Computed values

We ran ωB97M-V/SMD//B3LYP-D4 with 12 explicit outer waters on aqueous [Cu(C9H6NO)(H2O)3]⁺ (square pyramidal, doublet, ligand bound by 1 phenolic O and 1 ring N; ligand, in any protonation state: 8-hydroxyquinolinate) and found that its net IAO charge on the outer-sphere waters is 0.18 e.
We ran ωB97M-V/SMD//B3LYP-D4 with 12 explicit outer waters on [Ge(C6H4NO2)(OH)4]- in aqueous media (octahedral, singlet, ligand bound by 1 carboxyl O and 1 ring N; ligand, in any protonation state: picolinate) and found that its net IAO charge on the outer-sphere waters is -0.44 e.
We ran ωB97M-V/SMD//B3LYP-D4 with 12 explicit outer waters on [Ge(C3H4O3)(OH)4]2− in water (octahedral, singlet, ligand bound by 1 alcohol O and 1 carboxyl O; ligand, in any protonation state: L-lactate) and found that its net IAO charge on the outer-sphere waters is -0.71 e.
We ran ωB97M-V/SMD//B3LYP-D4 with 12 explicit outer waters on [HgBr(H2O)5]⁺(aq) (oct., spin mult. 1) and found that its net IAO charge on the outer-sphere waters is 0.33 e.
When the dication [Zn(NH2OH)3(H2O)3]²⁺ in water (octahedral, singlet, ligand bound by 1 O on N and 2 amine N, protonated at O on N ×2 and amine N; ligand, in any protonation state: hydroxylamine) is calculated with ωB97M-V/SMD//B3LYP-D4 with 12 explicit outer waters (remark: a structure keeps a stray imaginary mode), the net IAO charge on the outer-sphere waters is 0.31 e.
When [Zn(C10H12N2O8)(OH)]3− in water (octahedral, singlet, ligand bound by 2 amine N and 3 carboxyl O; ligand, in any protonation state: ethylenediaminetetraacetate) is calculated with ωB97M-V/SMD//B3LYP-D4 with 12 explicit outer waters, the net IAO charge on the outer-sphere waters is -0.89 e.
When [Au(SO4)(OH)]2− in water (linear, singlet, ligand bound by 1 sulfuryl O; ligand, in any protonation state: sulfate) is calculated with ωB97M-V/SMD//B3LYP-D4 with 12 explicit outer waters, the net IAO charge on the outer-sphere waters is -0.52 e.
We ran ωB97M-V/SMD//B3LYP-D4 with 12 explicit outer waters on [Cu(C2H3O2)3(H2O)2]- in aqueous media (square pyramidal, doublet, ligand bound by 3 carboxyl O; ligand, in any protonation state: acetate) and found that its net IAO charge on the outer-sphere waters is -0.37 e.
We ran ωB97M-V/SMD//B3LYP-D4 with 12 explicit outer waters on [Mg(HSO4)(H2O)5]⁺(aq) (octahedral, singlet, ligand bound by 1 sulfuryl O, protonated at sulfuryl O; ligand, in any protonation state: sulfate) and found that its net IAO charge on the outer-sphere waters is 0.47 e.
We ran ωB97M-V/SMD//B3LYP-D4 with 12 explicit outer waters on [CeBr(H2O)8]3+ in water (tricapped trigonal prismatic, singlet) and found that its net IAO charge on the outer-sphere waters is 0.85 e.
We ran ωB97M-V/SMD//B3LYP-D4 with 12 explicit outer waters on the dication [Mn(H3SiO4)(H2O)5]²⁺ in water (octahedral, quintet, ligand bound by 1 O, protonated at O ×3; ligand, in any protonation state: silicate) and found that its net IAO charge on the outer-sphere waters is 0.79 e.
We ran ωB97M-V/SMD//B3LYP-D4 with 12 explicit outer waters on [Au(C3H4N2)2(H2O)2]3+ in water (square planar, singlet, ligand bound by 2 ring N, protonated at ring N ×2; ligand, in any protonation state: imidazole) and found that its net IAO charge on the outer-sphere waters is 0.71 e.
We ran ωB97M-V/SMD//B3LYP-D4 with 12 explicit outer waters on [TiCl4(H2O)2]- in aqueous media (octahedral structure, 2S + 1 = 2) and found that its net IAO charge on the outer-sphere waters is 0.06 e.